First-principles data

| Crystal | Case | Method | Remark | Result |
|---|---|---|---|---|
| amorphous Ga-Zn oxide (Ga:Zn = 1:5) | Zn atom (bonded to 5 O at 1.94 to 2.16 Å), defect-free, quenched sample 7 | r²SCAN | such values missed their lab check; a learned potential made the glass | QCC C_Q for Zn-67 19.8 MHz; quadrupolar asymmetry 0.67 |
| non-crystalline Ga-Zn oxide of metal composition Ga:Zn = 5:1 | Zn atom (bonded to 5 O; to 4 O without the defect; 2.67 Å from the defect) at interstitial H (charge -1; as a hydroxyl; nearest metals Ga at 2.3 Å, Ga at 2.5 Å, Ga at 2.6 Å, Zn at 2.7 Å and Ga at 2.9 Å) | HSE06 on r2SCAN geometries | such values missed their lab check; a learned potential made the glass; metals trap two of the electrons | QCC C_Q for Zn-67 21.4 MHz |
| non-crystalline Ga-Zn oxide of metal composition Ga:Zn = 1:2 | Zn atom (bonded to 4 O; 2.97 Å from the defect) at interstitial H (charge -1; as a hydroxyl; nearest metals Ga at 2.3 Å, Ga at 2.5 Å, Ga at 2.5 Å, Zn at 3.0 Å and Zn at 3.5 Å) | r²SCAN | such values missed their lab check; a learned potential made the glass; metals trap two of the electrons, and in HSE06 such forms are almost never as stable as charge +1 | QCC C_Q for Zn-67 -13.8 MHz; quadrupolar asymmetry 0.64 |
| amorphous indium gallium zinc oxide with an atomic ratio of In:Ga:Zn = 2:1:3 | Zn atom (bonded to 4 O and 1 H; to 4 O without the defect; 1.87 Å from the defect) at an O vacancy holding two H (charge 0; as two H on metals; the missing O was bonded to 2 In and 2 Zn; nearest metals In at 2.2 Å, In at 2.2 Å, Zn at 2.4 Å, Zn at 3.1 Å and Zn at 3.1 Å) | LAK on r2SCAN geometries | such values missed their lab check; a learned potential made the glass; the sign means little, as η is near 1 | QCC C_Q for Zn-67 16.1 MHz |
| amorphous In-Ga-Zn oxide (In:Ga:Zn = 1:4:1) | Zn atom (bonded to 5 O; 3.51 Å from the defect) at an O vacancy holding one H (charge -1; as H on metal; the missing O was bonded to 2 Ga and 1 Zn; nearest metals Ga at 1.5 Å, Ga at 1.5 Å, Zn at 2.1 Å, Zn at 3.5 Å and Zn at 3.6 Å) | LAK on r2SCAN geometries | such values missed their lab check; a learned potential made the glass; metals trap two of the electrons, and in HSE06 such forms are almost never as stable as charge +1 | QCC C_Q for Zn-67 22.7 MHz |
| amorphous Ga-Zn oxide (Ga:Zn = 1:1) | Zn atom (bonded to 5 O at 1.98 to 2.25 Å), defect-free, quenched sample 4 | r²SCAN | such values missed their lab check; a learned potential made the glass | QCC C_Q for Zn-67 13.7 MHz; quadrupolar asymmetry 0.79 |
| amorphous In-Ga-Zn oxide (In:Ga:Zn = 1:3:6) | Zn atom (bonded to 4 O and 1 H; to 4 O without the defect; 1.84 Å from the defect) at an O vacancy with one H 3.7 Å away (charge -1; as H on metal; the missing O was bonded to 1 Ga and 3 Zn; the metals nearest to the vacant site are Ga at 1.3 Å, Ga at 1.7 Å, Zn at 2.3 Å, Zn at 3.3 Å and Zn at 3.4 Å) | LAK on r2SCAN geometries | such values missed their lab check; a learned potential made the glass; metals trap two of the electrons, and in HSE06 such forms are almost never as stable as charge +1 | QCC C_Q for Zn-67 24.0 MHz |
| non-crystalline In-Zn oxide of metal composition In:Zn = 2:1 | Zn atom (bonded to 4 O at 2.00 to 2.02 Å), undefected host, quenched structure no. 8 | r²SCAN | such values missed their lab check; a learned potential made the glass | QCC C_Q for Zn-67 11.0 MHz; quadrupolar asymmetry 0.63 |
| amorphous InGaZnO4 | Zn atom (bonded to 4 O; to 5 O without the defect; 2.50 Å from the defect) at an O vacancy with one H 4.2 Å away (charge -1; as H on metal; the missing O was bonded to 2 In, 1 Ga and 1 Zn; the metals nearest to the vacant site are In at 1.6 Å, In at 2.0 Å, Zn at 2.2 Å, Ga at 3.3 Å and Ga at 3.4 Å) | LAK on r2SCAN geometries | such values missed their lab check; a learned potential made the glass; metals trap two of the electrons, and in HSE06 such forms are almost never as stable as charge +1 | QCC C_Q for Zn-67 36.3 MHz |
| non-crystalline In-Zn oxide of metal composition In:Zn = 1:5 | Zn atom (bonded to 4 O; 3.51 Å from the defect) at interstitial H (charge +1; as a hydroxyl; nearest metals Zn at 2.2 Å, Zn at 2.4 Å, Zn at 2.4 Å, Zn at 2.7 Å and In at 2.7 Å) | r²SCAN | such values missed their lab check; a learned potential made the glass; includes a lasting rearrangement of the glass | QCC C_Q for Zn-67 11.9 MHz; quadrupolar asymmetry 0.69 |
| non-crystalline In-Zn oxide of metal composition In:Zn = 1:2 | Zn atom (with a share of the trapped electrons; neighbours O at 1.98, 2.00 and 2.01 Å; nearest metal In at 2.58 Å; 1.82 Å from the defect) at an O vacancy (charge 0; the missing O was bonded to 2 In and 2 Zn; nearest metals In at 1.8 Å, Zn at 1.8 Å, Zn at 2.5 Å, In at 2.7 Å and Zn at 3.1 Å) | LAK on r2SCAN geometries | such values missed their lab check; a learned potential made the glass | QCC C_Q for Zn-67 -11.9 MHz; quadrupolar asymmetry 0.88 |
| amorphous In-Ga-Zn oxide (In:Ga:Zn = 2:1:2) | Zn atom (bonded to 4 O; 2.63 Å from the defect) at interstitial H (charge -1; as a hydroxyl; nearest metals Zn at 2.4 Å, In at 2.5 Å, Zn at 2.6 Å, Zn at 3.0 Å and In at 3.0 Å) | LAK on r2SCAN geometries | such values missed their lab check; a learned potential made the glass; it may ionize in a larger cell; metals trap two of the electrons, and in HSE06 such forms are almost never as stable as charge +1; includes a lasting rearrangement of the glass | QCC C_Q for Zn-67 21.8 MHz |
| amorphous In-Zn oxide (In:Zn = 1:1) | Zn atom (bonded to 4 O at 1.96 to 2.00 Å) (the higher in coupling of 2 such), defect-free, quenched sample 6 | HSE06 on r2SCAN geometries | such values missed their lab check; a learned potential made the glass | QCC C_Q for Zn-67 21.9 MHz |
| amorphous indium gallium zinc oxide with an atomic ratio of In:Ga:Zn = 5:1:6 | Zn atom (bonded to 4 O; 3.75 Å from the defect) at an O vacancy (charge +2; the missing O was bonded to 4 Zn; nearest metals Zn at 2.5 Å, Zn at 2.6 Å, Zn at 2.6 Å, Zn at 2.9 Å and Zn at 3.0 Å) | r²SCAN | such values missed their lab check; a learned potential made the glass | QCC C_Q for Zn-67 23.3 MHz; quadrupolar asymmetry 0.17 |
| amorphous indium gallium zinc oxide with an atomic ratio of In:Ga:Zn = 2:3:1 | Zn atom (bonded to 5 O; 2.63 Å from the defect) at interstitial H (charge -1; as H on metal; nearest metals In at 1.8 Å, Ga at 1.9 Å, In at 2.5 Å, Zn at 2.6 Å and In at 3.2 Å) | LAK on r2SCAN geometries | such values missed their lab check; a learned potential made the glass; usually not the lowest form at this charge | QCC C_Q for Zn-67 -5.3 MHz |